NaI in Fm-3m, +1% biaxial strain in the (111) plane by GW (G0W0 from PBE) -> computed min. direct gap 5.561 eV [experiment: unstrained NaI (Fm-3m): band gap = 5.89 eV]
tetragonal Ba2CaWS6 in I4/m, biaxial ε_∥ = -3%, (001) plane by HSE06@PBE (remark: doubtful: the step to a band edge, which was taken from another method's bands, may not hold here) -> computed min. direct gap 1.115 eV